Calculated properties

intermetallic ScZr$_2$Zn$_5$ (I4/mmm) was studied in r²SCAN, where its interband ε2 (0.5 eV) equals 51, its interband ε2 (0.75 eV) equals 40, its interband ε2 (1 eV) equals 35, its interband ε2 (1.25 eV) equals 25, its interband ε2 (1.5 eV) equals 20 and its interband ε2 (2 eV) equals 18. Within r²SCAN, the lithium protactinium hafnium selenide Li$_4$Pa$_3$HfSe$_8$ (R$\bar{3}$m) is found to have a nearest neighbours (Hf–Se) of 2.75 Å, a nearest neighbours (Li–Se) of 2.75 Å and a nearest neighbours (Pa–Se) of 2.90 Å. the lithium tantalum oxide Li$_3$Ta$_{12}$O$_{31}$ (Pm) was studied in r²SCAN, where its states at Fermi level with spin-orbit coupling equals 0.009 per eV per atom and its cohesive energy with spin-orbit coupling equals 6.95 eV/atom. the strontium magnesium copper hydride SrMgCu$_2$H$_6$ (C2/c) was studied in r²SCAN, where its field gradient Vzz (Sr) equals 3.60 ×10²¹ V/m², its field gradient's asymmetry (Sr) equals 0.25, its quadrupole coupling size (Sr) equals 26.5 MHz, its highest NQR line (Sr) equals 4.40 MHz, its field gradient Vzz (Mg) equals -1.55 ×10²¹ V/m² and its field gradient's asymmetry (Mg) equals 0.39. Within r2SCAN+rVV10, the barium telluride BaTe$_6$ (P2$_1$/m) is found to have a nearest neighbours (Te–Te) of 2.80 Å and a nearest neighbours (Ba–Te) of 3.53 Å. Within HSE06, the yttrium zinc indium sulfide YZnInS$_3$ (Cmcm) is found to have a calculated band gap of 2.59 eV. Within r²SCAN, intermetallic Ir$_5$In$_2$Sn$_5$ (I4mm) is found to have an electrons per atom (filled shells, Ir 5d) of 8.2, a band centre from the Fermi level (filled shells, Ir 5d) of -2.89 eV, an electrons per atom (filled shells, In 5s) of 1.1, a band centre from the Fermi level (filled shells, In 5s) of -6.14 eV, an electrons per atom (filled shells, In 5p) of 2.0 and a band centre from the Fermi level (filled shells, In 5p) of -3.88 eV. the calcium titanium tantalum nitride Ca$_3$TiTa$_3$N$_8$ (R$\bar{3}$m) was studied in r²SCAN, where its bulk modulus equals 190 GPa. CaAg4Zn2Al (R-3m) was studied in r²SCAN, where its quadrupole coupling size (Zn) equals 9.46 MHz, its highest NQR line (Zn) equals 2.84 MHz, its field gradient Vzz (Al) equals 0.22 ×10²¹ V/m², its field gradient's asymmetry (Al) equals 0.00, its quadrupole coupling size (Al) equals 0.792 MHz and its highest NQR line (Al) equals 0.238 MHz. the thulium chromium oxide TmCrO$_4$ (I4$_1$22) was studied in HSE06 (remark: 4f levels left out), where its calculated least direct gap equals 2.33 eV. rubidium calcium carbonate fluoride (RbCa(CO$_3$)F) (P$\bar{6}$2m) was studied in r²SCAN, where its electrons per atom (filled shells, Rb 4p) equals 6.0, its band centre from the valence band top (filled shells, Rb 4p) equals -9.27 eV, its electrons per atom (filled shells, C 2p) equals 1.4, its band centre from the valence band top (filled shells, C 2p) equals -5.91 eV, its electrons per atom (filled shells, O 2p) equals 4.9 and its band centre from the valence band top (filled shells, O 2p) equals -3.10 eV. Within r²SCAN, Ba4CaF10 (I4/m) is found to have a mean electron effective mass of 0.56 m_e. the magnesium titanium rhodium germanide Mg$_2$TiRh$_4$Ge (P4/mmm) was studied in HSE06, where its calculated band gap equals 0.00 eV. the scandium cobalt tin germanide ScCo$_4$Sn$_4$Ge$_2$ (I$\bar{4}$2m) was studied in r²SCAN, where its site moments (Sc) equals 0.05 μB and its site moments (Co) equals 0.29 μB. Cr2K3Te6U (C2/m, no. 12) was studied in r2SCAN+rVV10, where its magnetisation equals 0.28 T. RhAsS4 (C2/m) was studied in r2SCAN+rVV10, where its mean Bader charge (Rh) equals 0.64 e, its mean Bader charge (As) equals 1.10 e and its mean Bader charge (S) equals -0.44 e.